DFT results

rev-vdW-DF2 run on bare molybdenum (110) substrate, band of the rock of CH3 bonded to Ga and Mo (the higher in wavenumber of 2 such; one mode per cell) at the reacting site after the step GaMe3 → GaMe2* + Me*, 1.1 nm² cell (remark: not checked against measurements; the product may have lower forms) finished: infrared intensity I⊥ (per cell, field perpendicular to the surface plane) = 0.0 km/mol
rev-vdW-DF2 run on α-cristobalite SiO2(101) at a coverage of 4.9 NH2 nm⁻², band of the C-C stretch of CH3 bonded to C (mixed with the N-C stretch of CH2 bonded to C and N; the lower in wavenumber of 2 such; 2 modes per cell) at the reacting site after the step N-H* + Hf(NEtMe)4 → N-Hf(NEtMe)3* + HNEtMe, 1.6 nm² cell (remark: not checked against measurements; one of several forms of this termination; the product may have lower forms) finished: infrared intensity I⊥ (per cell, field perpendicular to the surface plane) = 16 km/mol
rev-vdW-DF2 run on β-Si3N4(0001) functionalized with NH2 at 6.0/nm² and NH at 6.0/nm², band of the Si-N stretch of NH bonded to Hf and Si (one mode per cell) at the reacting site after the step N-Hf(NH2)(NEtMe)2* + NH3 → N-Hf(NH2)2(NEtMe)* + HNEtMe (earlier: Hf(NEtMe)4 binds at N-H and loses NEtMe as HNEtMe, then NH3 replaces the grafted group's NEtMe with NH2, releasing HNEtMe), 1.5 nm² cell (remark: not checked against measurements; the product may have lower forms) finished: infrared intensity I⊥ (per cell, field perpendicular to the surface plane) = 77 km/mol
r2SCAN+rVV10 run on otherwise H-covered Si(110), band of the scissor of PH2 bonded to Ge (one mode per cell) at the reacting site after the step PH3(g) → PH2* + H* (at two bonded surface atoms (bare Ge and bare Ge)), 1.3 nm² cell (remark: not checked against measurements; the product may have lower forms) finished: infrared intensity I⊥ (per cell, field perpendicular to the surface plane) = 0.2 km/mol
r2SCAN+rVV10 run on amorphous InGaZnO4 surface carrying 6.9 × 10¹⁴ OH/cm², band of the Ga-O stretch of O bonded to Ga and Si (one mode per cell) at the reacting site before the step O-H* + O-SiH2(NHtBu)* → (O)2SiH2* + tBuNH2 (earlier: SiH2(NHtBu)2 binds at O-H and loses NHtBu as tBuNH2), 1.2 nm² cell (remark: not checked against measurements; one small patch, and a learned potential made the glass) finished: infrared intensity I⊥ (per cell, field perpendicular to the surface plane) = 0.9 km/mol
rev-vdW-DF2 run on bare ruthenium (0001) substrate, band of the in-plane vibration of H bonded to three Ru (the higher in wavenumber of 2 such; one mode per cell) at the reacting site after the step SiHMe3 → SiMe3* + H*, 1.0 nm² cell (remark: not checked against measurements; the product may have lower forms) finished: infrared intensity I⊥ (per cell, field perpendicular to the surface plane) = 9.4 km/mol